Calculated properties

r2SCAN, on the structure from r2SCAN+rVV10 run on Rb2K2PdH4 (space group I4/mmm) finished: electronic contribution to the dielectric constant (r2SCAN) = 3.85
r2SCAN, on the structure from r2SCANh run on AgCuB2S4 (space group I-4) finished: electronic contribution to the dielectric constant (r2SCAN) = 7.45
r2SCAN, on the structure from r2SCAN+D4 run on IrSeI (space group F-43m) finished: electronic contribution to the dielectric constant (r2SCAN) = 8.99
r2SCAN, on the structure from r2SCAN run on Na3Ag2Cu(CN)6 (space group C2/m) finished: electronic contribution to the dielectric constant (r2SCAN) = 2.98
r2SCAN, on the structure from r2SCAN run on LiY2CuSe4 (space group R-3m) finished: electronic contribution to the dielectric constant (r2SCAN) = 7.28
r2SCAN, on the structure from r2SCAN+rVV10 run on RbTlPbO2 (space group P21/c) finished: electronic contribution to the dielectric constant (r2SCAN) = 5.54
r2SCAN, on the structure from HSEsol run on NaBeAs (space group P6_3/mmc) finished: electronic contribution to the dielectric constant (r2SCAN) = 7.07
r2SCAN, on the structure from r2SCAN run on Ga2S3 (space group C2/m) finished: electronic contribution to the dielectric constant (r2SCAN) = 7.33; vs measured: Ga2S3 (γ, F-43m): electronic permittivity 5.8 (298 K, infrared reflectivity)
r2SCAN, on the structure from HSEsol run on Tl2GeS3 (space group P-1) finished: electronic contribution to the dielectric constant (r2SCAN) = 6.70
r2SCAN, on the structure from r2SCAN+rVV10 run on pyrargyrite Ag3SbS3 finished: electronic contribution to the dielectric constant (r2SCAN) = 8.54
r2SCAN, on the structure from r2SCAN run on CsInF3 (space group Fm-3m) finished: electronic contribution to the dielectric constant (r2SCAN) = 2.77
r2SCAN, on the structure from r2SCAN+D4 run on AuCl (space group Cmcm) finished: electronic contribution to the dielectric constant (r2SCAN) = 4.65